An ordered monolayer of the aminosilane C16H21NSi (O-H* + R-SiMe2(NMe2) → O-SiMe2R* + HNMe2, R = biphenyl-4-yl) on hydroxylated α-Al2O3(0001), with 15.3 bridging OH per nm² was studied in rev-vdW-DF2 (remark: not checked against measurements; a small difference, which magnifies errors), where its reaction energy per added molecule (on going from 2.04 to 2.56 per nm², negative if favourable) equals 0.2 eV.
Within rev-vdW-DF2//r2SCAN+rVV10, an inhibitor layer of 1-hexene (bound by BuCHCH2 → C6H11* + ½ H2) on bare (111) face of copper (surface cell area 1.48 nm²) (remark: r2SCAN+rVV10 missed its lab check on layers' densities and losses; the full layer is unfavourable at 200 °C and 100 Pa) is found to have a reaction energy per added molecule (from 2 to 2.7 per nm²) of 0.20 eV and a reaction energy per added molecule (from 2.7 to 3.4 per nm²) of 0.67 eV.
Within optB88-vdW//r2SCAN+rVV10, an inhibitor layer of methanethiol (bound by MeSH → CH3S* + ½ H2) on bare (110) face of tungsten (surface cell area 1.48 nm²) (remark: r2SCAN+rVV10 missed its lab check on layers' densities and losses; its electronic state is in doubt) is found to have a reaction energy per added molecule (from 0 to 0.7 per nm²) of -2.31 eV, a reaction energy per added molecule (from 0.7 to 1.3 per nm²) of -2.27 eV, a reaction energy per added molecule (from 1.3 to 2 per nm²) of -2.27 eV, a reaction energy per added molecule (from 2 to 2.7 per nm²) of -2.27 eV, a reaction energy per added molecule (from 2.7 to 4 per nm²) of -2.21 eV and a reaction energy per added molecule (from 4 to 4.7 per nm²) of -2.04 eV.
An ordered monolayer of the aminosilane C15H35NOSi (O-H* + R-SiMe2(NMe2) → O-SiMe2R* + HNMe2, R = 11-hydroxyundecyl) on silanol-terminated alpha-quartz SiO₂(0001) (9.7 OH nm⁻², all geminal) was studied in optB88-vdW on rev-vdW-DF2 geometries (remark: not checked against measurements; a small difference, which magnifies errors), where its reaction energy per added molecule (on going from 1.95 to 2.44 per nm², negative if favourable) equals -1.8 eV and its reaction energy per added molecule (on going from 2.44 to 3.25 per nm², negative if favourable) equals -1.0 eV.
An ordered monolayer of the sulfonic acid C8H18O3S (R-SO3H → RSO3* + ½ H2, R = octyl) on Ru(0001) (clean surface) was studied in rev-vdW-DF2 (remark: not checked against measurements; a small difference, which magnifies errors), where its reaction energy per added molecule (on going from 3.17 to 3.97 per nm², negative if favourable) equals -2.7 eV and its reaction energy per added molecule (on going from 3.97 to 4.54 per nm², negative if favourable) equals -2.7 eV.
An inhibitor layer of isopropanol (bound by iPrOH + OH* → C3H7O* + H2O) on amorphous HfO2 with 6.7 OH per nm² (1.19 nm² cell) was studied in r2SCAN+rVV10 (remark: this method missed its lab check on layers' densities and losses; one patch of a glass that a learned potential made; the full layer is unfavourable at 200 °C and 100 Pa), where its reaction energy per added molecule (from 4.2 to 5 per nm²) equals 0.38 eV and its reaction energy per added molecule (from 5 to 5.9 per nm²) equals 1.37 eV.
An inhibitor layer of benzotriazole (bound by benzotriazole → C6H4N3* + ½ H2) on bare TiN(100) (1.78 nm² cell) was studied in r2SCAN+rVV10 (remark: this method missed its lab check on layers' densities and losses; its electronic state is in doubt), where its reaction energy per added molecule (from 0 to 0.6 per nm²) equals -2.14 eV, its reaction energy per added molecule (from 0.6 to 1.1 per nm²) equals -2.24 eV, its reaction energy per added molecule (from 1.1 to 1.7 per nm²) equals -2.19 eV, its reaction energy per added molecule (from 1.7 to 2.2 per nm²) equals -2.21 eV, its reaction energy per added molecule (from 2.2 to 2.8 per nm²) equals -2.31 eV and its reaction energy per added molecule (from 2.8 to 3.4 per nm²) equals -2.12 eV.
Within r2SCAN+rVV10, an inhibitor layer of trichloro(propyl)silane (bound by Si(nPr)Cl3 → SiC3H7* + 3 Cl*) on bare (110) face of molybdenum (surface cell area 1.54 nm²) (remark: this method missed its lab check on layers' densities and losses; the first product reacted further) is found to have a reaction energy per added molecule (from 0 to 0.7 per nm²) of -6.06 eV, a reaction energy per added molecule (from 0.7 to 1.3 per nm²) of -5.85 eV and a reaction energy per added molecule (from 1.3 to 2 per nm²) of -4.73 eV.